First-principles data

At the HSE06 ΔSCF on r2SCAN+rVV10 geometries level, a surface O atom (bonded to 2 La, and to Hf of the adsorbate; 0.2 Å below the adsorbate-free surface's top heavy atom) beside the adsorbed product of the step O-Hf(NMe2)3* + H2O → O-Hf(NMe2)2(OH)* + HNMe2 (earlier: Hf(NMe2)4 binds at O-H and loses NMe2 as HNMe2) on hydroxylated hexagonal La2O3(0001), with 10.0 OH per nm² (coverage 0.83 per nm²) (remark: its lab check passed, but had no case like this; one of several forms of this termination; the surface is metastable, as it has a lower form; the product may have lower forms; a little less sure, as it converged slowly) shows an O 1s binding energy (referenced to the vacuum level of the adsorbate-free surface, calibrated to one measured line) of 532.34 eV.
According to r2SCAN ΔSCF on r2SCAN+rVV10 geometries, an O atom (bonded to O and 3 Zr of the surface) of adsorbed atomic O on surface-hydroxylated m-ZrO2(-111) (4.5 OH_br/nm²) (surface coverage 0.75 nm⁻²) (remark: its lab check passed, but had no case like this; a bond of the surface opens; less sure, as electrons probably drifted into a level that the hole pulls down) has an O 1s binding energy (referenced to the vacuum level of the adsorbate-free surface, calibrated to one measured line) of 536.97 eV, an O 1s core-level shift with respect to the substrate line of 2.31 eV and an O 1s XPS shift due to final-state effects, measured from the substrate's own peak of 0.38 eV.